{"compound": "reaction Ru(CH3)Cp(CO)2* → Ru(cyclo[CCHCHCHCH])(CH3)(CO)2* + H* on Ru(0001) precovered with 6.3 CH3 per nm²", "system": "1.59 nm² cell", "method": "harmonic transition-state theory on RPBE//rev-vdW-DF2", "remark": "the layer rearranges into a higher form than its reference, and a lower one may exist; the search may have missed a lower arrangement of the layer; any barrier to entering the layer is left out; may be too fast, as any rise to the separated fragments isn't counted", "log10 of the reactive sticking coefficient at 300 °C, neglecting site blocking by the layer": -28.1}